Compound & Space group & Functional & Result \\
\hline
tetragonal SrMn$_2$P$_2$ & I4/mmm & r2SCAN & ρ 4.36 g/cm3; energy above the convex hull of competing phases -123 meV atom⁻¹; crystal binding energy relative to isolated atoms 4.00 eV atom⁻¹ \\
CaMnSnO4 & Imma & r2SCAN+U & ρ 4.81 g/cm3; energy above the convex hull of competing phases 52 meV atom⁻¹ \\